Simulation summary

crystal & space group & method & mean Bader basin volume (Hf) [Å³] & mean Bader basin volume (Sn) [Å³] & mean Bader basin volume (C) [Å³] & mean Bader basin volume (Bi) [Å³] \\
\hline
Hf4SnC2Bi & P-6m2 & r2SCAN & 13.9 & 28.3 & 14.6 & 28.9 \\